DFT results

Sr₂CN₂F₂ (P6₃/mmc) | G₀W₀@r2SCAN | computed G₀W₀ gap: 6.43 eV
CeThO4 (P63mc) | r2SCAN+rVV10 | average volume per atom: 14.0 Å³ per atom
TaCuO₃ (R-3c) | r2SCAN+U | ΔEf: -2.36 eV atom⁻¹
Sn₂AuPtLa (P2₁/m), (011) slab | r²SCAN | E_surf: 1.01 J/m^2